crystal & symmetry & system & theory & remark & result \\
\hline
orthorhombic TiSi2 & Cmcm & C49 structure, axes a < c < b, uniaxial tension along [010], other stresses relaxed & r2SCAN & - & true stress in tension at 15% strain 17.7 GPa; true stress in tension at 17.5% strain 19.5 GPa; true stress in tension at 20% strain 21.0 GPa; true stress in tension at 22.5% strain 21.8 GPa; true stress in tension at 23.8% strain 22.0 GPa; true stress in tension at 25% strain 21.8 GPa \\
Ru & P63/mmc & ordered alloy with tellurium at a site fraction x = 1/16 on the ruthenium sublattice, Ru15Te (P-6m2), uncharged cell, stretched in the [0001] direction with all other strains free to relax & RPBE & - & true stress in tension at 12.5% strain 29.3 GPa; true stress in tension at 15% strain 27.7 GPa \\
hexagonal TiB2 & P6/mmm & AlB2-type crystal, [2-1-10] tensile test, cell otherwise free to relax & RPBE & past the first instability in r2SCAN & true stress in tension at 20% strain 66.8 GPa; true stress in tension at 22.5% strain 68.7 GPa; true stress in tension at 25% strain 69.6 GPa; true stress in tension at 27.5% strain 69.5 GPa; true stress in tension at 30% strain 68.6 GPa; true stress in tension at 32.5% strain 67.0 GPa \\
cubic CuI & F-43m & tensile loading in the [100] direction, uniaxial stress state & r2SCAN & - & true stress in tension at 15% strain 4.75 GPa; true stress in tension at 17.5% strain 5.66 GPa; true stress in tension at 20% strain 6.53 GPa; true stress in tension at 22.5% strain 7.40 GPa; true stress in tension at 25% strain 8.26 GPa; true stress in tension at 27.5% strain 9.06 GPa \\
TiN & Fm-3m & ordered alloy with scandium at a site fraction x = 1/8 on the titanium sublattice, neutral Ti7ScN8 cell of symmetry Fm-3m, in tension along [100], other stresses relaxed & RPBE & - & true stress in tension at 1% strain 4.48 GPa; true stress in tension at 2.5% strain 10.2 GPa; true stress in tension at 5% strain 17.5 GPa; true stress in tension at 7.5% strain 22.7 GPa; true stress in tension at 10% strain 26.0 GPa; true stress in tension at 12.5% strain 27.4 GPa \\
InP & F-43m & ordered alloy with Ga on 1 of 8 In sites, neutral In7GaP8 cell of symmetry F-43m, in tension along [111], other stresses relaxed & PBEsol & - & true stress in tension at 14.3% strain 12.0 GPa; true stress in tension at 15% strain 12.0 GPa; true stress in tension at 15.6% strain 11.9 GPa; true stress in tension at 16.2% strain 11.7 GPa; true stress in tension at 17.5% strain 11.3 GPa \\
W & Im-3m & ordered alloy with niobium at a site fraction x = 1/16 on the tungsten sublattice, uncharged W15Nb ordered cell, symmetry Pm-3m, pulled along [100] under uniaxial stress & RPBE & - & true stress in tension at 15% strain 27.8 GPa; true stress in tension at 17.5% strain 27.6 GPa; true stress in tension at 20% strain 25.4 GPa \\
cubic GaSb & F-43m & tensile loading in the [100] direction, uniaxial stress state & PBEsol & - & true stress in tension at 30% strain 10.8 GPa \\